First-principles data

* HfZr2Ru3Ge2Si (Amm2): HISS theoretical electronic band gap 0.0 eV